PET-OMat-S (machine-learned potential) run on FeCoPtNi (space group Pmmm, no. 47) finished: heat of formation = -0.15 eV atom⁻¹